Computed values

InCsSiO4 (Pna2_1, #33); r2SCAN+rVV10; magnetic moment: 0.0 μB/atom
Heusler AlHfPd2 (Fm-3m, #225); r2SCAN+rVV10; magnetic moment: 0.0 μB/atom
PbLi2O2 (Fdd2, #43); GGA-PBE; magnetic moment: 0.0 μB/atom
zinc cadmium thiocyanate (CdZn(SCN)4) (C2, #5); r2SCAN meta-GGA; magnetic moment: 0.0 μB/atom
SnAl2CdSb4 (I-42m, #121); r2SCAN+rVV10; magnetic moment: 0.0 μB/atom
Zr3N (P6_3/mmc, #194); GGA-PBEsol; magnetic moment: 0.0 μB/atom
η2-AlCu; r2SCAN meta-GGA; magnetic moment: 0.0 μB/atom
Ca2Na2N (P-3m1, #164); r2SCAN meta-GGA; magnetic moment: 0.0 μB/atom